1. NiCu2Al3 [P-3m1]: EAM (force field) lowest Γ-point phonon frequency excluding acoustic modes (imaginary reported as negative) 83.90 1/cm
2. PdNiSi2 [P2_1/m]: PBEsol lowest Γ-point phonon frequency excluding acoustic modes (imaginary reported as negative) 128.6 1/cm
3. Na3Ag2Cl5 [Immm]: PBEsol lowest Γ-point phonon frequency excluding acoustic modes (imaginary reported as negative) 36.70 1/cm
4. NiZnSn2 [P-3m1]: PBEsol lowest Γ-point phonon frequency excluding acoustic modes (imaginary reported as negative) 120.1 1/cm